Computed values

| crystal | symmetry | system | theory | remark | result | experiment |
|---|---|---|---|---|---|---|
| B3 magnesium selenide | - | - | PET-MAD-S 1.6 (machine-learned potential) | - | lattice thermal conductivity at 300 K, averaged over x, y and z 24.23 W/m·K; κl,avg (300 K, no isotope scattering) 27.04 W/m·K | - |
| tetragonal Cu2GaAlS4 | No. 82 | - | PET-OMAD-S+D3(BJ) (machine-learned potential) | - | lattice thermal conductivity at 300 K, averaged over x, y and z 8.468 W/m·K; κL perpendicular to c at 300 K 8.495 W/m·K; lattice thermal conductivity κL along c at 300 K 8.415 W/m·K; κl,avg (300 K, no isotope scattering) 8.537 W/m·K | - |
| CuPt-ordered Ga2AsP | - | - | PET-OMat-S (machine-learned potential) | - | lattice thermal conductivity at 300 K, averaged over x, y and z 30.30 W/m·K; κL perpendicular to c at 300 K 31.02 W/m·K; lattice thermal conductivity κL along c at 300 K 28.87 W/m·K; κl,avg (300 K, no isotope scattering) 31.01 W/m·K | GaP0.5As0.5 (alloy, F-43m): thermal conductivity = 0.14 W/(cm K) (polycrystal, 273 K, Te-, Se- or Si-doped, n = 2-4e18 cm-3) |
| zincblende boron arsenide | - | - | r²SCAN | - | lattice thermal conductivity at 300 K, averaged over x, y and z 1452 W/m·K; κl,avg (300 K, no isotope scattering) 1717 W/m·K | thermal conductivity = 1180 W/(m K) (zincblende, single crystal, 298 K, isotopically pure 11B, highest of many spots, time-domain thermoreflectance) |
| orthorhombic GaAl2P3 | No. 44 | uniaxial strain ε = -1% along [100] | PET-OMat-S+D3(BJ) (machine-learned potential) | - | lattice thermal conductivity at 300 K, averaged over x, y and z 41.03 W/m·K; κl,avg (300 K, no isotope scattering) 41.96 W/m·K | - |
| tetragonal ZnHgTe2 | No. 115 | - | PET-OMAD-S (machine-learned potential) | - | lattice thermal conductivity at 300 K, averaged over x, y and z 1.569 W/m·K; κL perpendicular to c at 300 K 1.758 W/m·K; lattice thermal conductivity κL along c at 300 K 1.190 W/m·K; κl,avg (300 K, no isotope scattering) 1.580 W/m·K | - |
| rhombohedral Mg3ZnO4 | No. 166 | uniaxial strain ε = -1.6% along [1-100] | PET-MAD-S 1.6+D3(BJ) (machine-learned potential) | - | lattice thermal conductivity at 300 K, averaged over x, y and z 14.52 W/m·K; κL perpendicular to c at 300 K 18.08 W/m·K; lattice thermal conductivity κL along c at 300 K 7.418 W/m·K; κl,avg (300 K, no isotope scattering) 15.32 W/m·K | - |
| wurtzite CdS | P63mc | - | GGA-PBEsol | - | lattice thermal conductivity at 300 K, averaged over x, y and z 13.93 W/m·K; κL perpendicular to c at 300 K 13.50 W/m·K; lattice thermal conductivity κL along c at 300 K 14.79 W/m·K; κl,avg (300 K, no isotope scattering) 14.64 W/m·K | thermal conductivity = 15.9 W/(m K) (287 K), thermal conductivity = 14 W/(m K) (greenockite, in the basal plane), thermal conductivity = 16 W/(m K) (greenockite, along c) |
| zincblende SiGe | - | - | PET-MAD-S 1.6 (machine-learned potential) | - | lattice thermal conductivity at 300 K, averaged over x, y and z 152.1 W/m·K; κl,avg (300 K, no isotope scattering) 218.2 W/m·K | - |
| Hg4MgS5 | R3m | - | GGA-PBEsol | doubtful | lattice thermal conductivity at 300 K, averaged over x, y and z 1.727 W/m·K; lattice thermal conductivity κL along c at 300 K 0.792 W/m·K; κl,avg (300 K, no isotope scattering) 1.747 W/m·K | - |
| tetragonal Cu2ZnPbS4 | No. 82 | - | PET-OMAD-S (machine-learned potential) | metallic, and in good metals electrons carry most of the heat; the lattice part leaves out scattering by electrons, so may be too high | lattice thermal conductivity at 300 K, averaged over x, y and z 5.747 W/m·K; κL perpendicular to c at 300 K 6.013 W/m·K; lattice thermal conductivity κL along c at 300 K 5.216 W/m·K; κl,avg (300 K, no isotope scattering) 5.793 W/m·K | - |
| half-Heusler LiZnAs | F-43m | - | PET-OMat-S+D3(BJ) (machine-learned potential) | - | lattice thermal conductivity at 300 K, averaged over x, y and z 8.228 W/m·K; κl,avg (300 K, no isotope scattering) 8.446 W/m·K | - |